Computed values

Within HSE06, NaScAg2Cl6 in R3 (external pressure of 6 GPa) is found to have a cell volume per atom of 21 Å^3/atom.